Formula & Symmetry & Case & Method & Remark & Result \\
\hline
gaseous Hf(OMe)4(NHMe2) & - & name: (dimethylamine)tetramethoxohafnium & ωB97M-V without VV10//ωB97X-D3(BJ) & not checked against measurements & orientationally averaged static electronic polarizability 21.6 Å³ \\
bare β-Si3N4(0001) & - & C atom (bonded to 3 H and N; one of 2 alike) of intact adsorbed HNMe2, coverage 0.67 per nm² & r2SCAN ΔSCF on r2SCAN+rVV10 geometries & not checked against measurements; the surface is metastable, as it has a lower form & core-level C 1s binding-energy shift (relative to C bonded to 3 H and N in gaseous HNMe2) 0.31 eV; initial-state part of the C 1s shift (relative to C bonded to 3 H and N in gaseous HNMe2) 1.66 eV; final-state (screening) part of the C 1s shift (relative to C bonded to 3 H and N in gaseous HNMe2) -1.35 eV \\
aqueous reaction HOOCCOOH + Hf(OH)3(OHf(OH)3) → Hf(OH)3(OC(O)(C(O)(OH))) + Hf(OH)4 & - & solutes in molecular (undissociated) form, 1 M in pure water, implicit solvation only & PBE0-D3(BJ)/SMD//B3LYP-D4 & checked against only a few measurements & ΔrG(25 °C) -3.9 kJ/mol \\
amorphous In-Ga-Zn oxide (In:Ga:Zn = 10:1:1) & - & In atom (bonded to 6 O; 3.70 Å from the defect) at interstitial H (charge -1; as a hydroxyl; nearest metals Zn at 2.5 Å, In at 2.6 Å, In at 2.7 Å, In at 3.4 Å and In at 3.6 Å) & r²SCAN & such values missed their lab check, which had only other elements; a learned potential made the glass; it may ionize in a larger cell; metals trap two of the electrons, and in HSE06 such forms are almost never as stable as charge +1; includes a lasting rearrangement of the glass & ¹¹⁵In NQCC (C_Q) 41 MHz; EFG tensor asymmetry 0.74 \\
Al3Pt2 & No. 164 & Al_i, in an interstitial hole (non-split), lowest formation energy among the sites found & PBEsol + dilute-defect thermodynamics & not checked against measurements & apparent defect formation energy at 300 °C, stoichiometric composition 1.21 eV; E_f^eff (300 °C, 0.2 at.% excess Al) 0.54 eV; E_f^eff (300 °C, 0.2 at.% excess Pt) 2.02 eV \\
diamond cubic Si & Fd-3m & Ni on Si's site, charge -1, spin 1/2, about Cs symmetry, nucleus: Ni with 4 Si at 2.23 to 2.27 Å, part of the defect and with the most spin & DD-PBE0 on HSE06 geometries & not checked against measurements; not the lowest state that a search found; the ground state is unsure & ⁶¹Ni quadrupole coupling constant -35.4 MHz \\
NiAl & Pm-3m & interstitial S, another low site, S next to 4 Ni and 2 Al, 1.51 Å from the nearest ideal Al site & r²SCAN & not checked against measurements & ZPE-uncorrected site energy measured from the r2SCAN-preferred sulfur site (coordination of 4 Ni and 2 Al) 0.00 eV \\
bare Ru(0001) surface relative to amorphous SiO2 with 4.1 OH nm⁻² & - & initial uptake of (1,3-cyclohexadiene)(p-cymene)ruthenium after the inhibitor bis(dimethylamino)dimethylsilane (100 Pa; a full layer wherever it stays), precursor gas at 10 Pa & transition-state theory on rev-vdW-DF2//r2SCAN+rVV10 (no better than guessing on published processes) & this method missed its lab check on sticking probabilities; first steps on ideal surfaces, not a film's selectivity; one patch of a glass that a learned potential made; the limits are for a further step that takes 1 s or no time; the slab has a lower form; this approach missed its lab check on selectivity; uptake on Ru(0001) may be too high; uptake on SiO2 is rough & log10 uptake-rate ratio, Ru(0001) over SiO2, at 150 °C (lower bound) -1.3; log10 uptake-rate ratio, Ru(0001) over SiO2, at 250 °C (lower bound) -1.0; upper bound of log_10(r_Ru(0001)/r_SiO2), r = uptake rate, at 150 °C 9.9; upper bound of log_10(r_Ru(0001)/r_SiO2), r = uptake rate, at 250 °C 8.3 \\
bare ruthenium(0001) & - & (cyclopentadienyl)tris(dimethylamido)hafnium adsorbed on a full inhibitor layer of ethanethiol (bound by EtSH → C2H5S* + ½ H2; 6.3 per nm²), less one molecule per cell,, 1.57 nm² supercell, gas pressure 10 Pa & transition-state theory on r2SCAN+rVV10 & not checked against measurements; with estimated vibrations & log10(equilibrium coverage) of the molecularly adsorbed species at 250 °C, as a fraction of sites and with reactions neglected -8.6 \\
CH3C(CH3)NH2(ads) → CH3C(CH2)NH2(ads) + H(ads) on the Rh(111) surface & - & - & harmonic transition-state theory on optB88-vdW//rev-vdW-DF2 & the same calculation in rev-vdW-DF2 missed its lab check on barriers & base-10 logarithm of the forward reaction rate constant in s⁻¹ at 200 °C 6.9; base-10 logarithm of the forward reaction rate constant in s⁻¹ at 300 °C 8.0; base-10 logarithm of the forward reaction rate constant in s⁻¹ at 400 °C 8.7; log10 of the reverse rate constant in s⁻¹ at 300 °C, per site at unit coverages 6.1 \\
clean (110) surface of molybdenum & - & C atom (bonded to H, 2 C and Mo, and to Mo of the surface; C-C 1.44 to 1.48 Å, C-Mo 2.40 Å, C-surface Mo 2.55 Å; one of 2 alike) of intact adsorbed Mo(C6H6)2, surface coverage 0.89 nm⁻² & r2SCAN ΔSCF on r2SCAN+rVV10 geometries & not checked against measurements; partly dissociated, with a bond stretched by over 18%; at best metastable, as a reacted form is lower & core-level C 1s binding-energy shift (relative to C bonded to H, 2 C and Mo in gaseous Mo(C6H6)2, after adding the adsorbate-free surface's work function) -0.87 eV; initial-state part of the C 1s shift (relative to C bonded to H, 2 C and Mo in gaseous Mo(C6H6)2, after adding the adsorbate-free surface's work function) 1.45 eV; final-state (screening) part of the C 1s shift (relative to C bonded to H, 2 C and Mo in gaseous Mo(C6H6)2, after adding the adsorbate-free surface's work function) -2.32 eV \\
three-coordinated Si defect (2 × Si, 1 × O neighbors) near the interface of Si(001) with a SiO2/HfO2 stack, SiO2 next to the Si & - & 0.5 Å into the Si from interface 4, the lower (001) face of Si against SiO2, total charge 0, reaction: among the atoms of Si-H + HF, a step that breaks Si-H, O-H and Hf-F and forms Si-F, Hf-H and H-H & r2SCAN+rVV10 & one path at one site in one model; not checked against measurements & product-state energy referenced to the isolated neutral passivated defect and gaseous HF -1.70 eV; ΔE_rxn (separated reactants → separated products) -1.40 eV \\
first transition state in the aqueous cleavage of the Ti-N bond of Ti(OH)3-NHTi(OH)3 (a cluster model of the oxidised surface of a nitride of Ti) by Cl⁻ & - & 3 further explicit waters, etchant at 1 mol/L, a path on which the metal first binds the new group; at this point: Ti-Cl forms & B3LYP-D4/C-PCM & - & r(Ti–N_leaving) 1.905 Å; imaginary frequency magnitude 32 cm⁻¹; incipient Ti–Cl bond length 3.504 Å; forming bond–leaving group bond angle 88 degrees \\
PdLi2Sb & No. 216 & cell and coordinates from the r²SCAN meta-GGA & HSE06 & - & ⟨vF⟩ 9.85 ×10⁵ m/s \\
amorphous InGaZnO4 of low density (4.75 g/cm³) & - & O atom (bonded to 2 In and 1 Ga; 2.58 Å from the defect) at interstitial H (charge -1; as a hydroxyl; nearest metals Ga at 2.3 Å, In at 2.6 Å, Zn at 3.0 Å, Ga at 3.1 Å and In at 3.1 Å) & r²SCAN & such values missed their lab check; a learned potential made the glass; metals trap two of the electrons, and in HSE06 such forms are almost never as stable as charge +1 & C_Q (e²qQ/h) of ¹⁷O 5.21 MHz; EFG tensor asymmetry 0.34 \\
trigonal NbLiO3 & - & H_i & DD-RSH-CAM & a lower state may be missing; not checked against measurements & zero-phonon line for hole capture in charge state 0 5.13 eV; relaxation energy E_rel (hole capture, initial charge 0) 1.06 eV; ⟨ħω⟩ (h⁺ capture, initial q = 0) 92 meV; Huang–Rhys factor (lower bound) for hole capture in the 0 charge state 11.5; crossing-point barrier for nonradiative multiphonon hole capture by the center in charge state 0 3.93 eV; PL band maximum ħω_max for radiative capture of a VBM hole in charge state 0 4.08 eV \\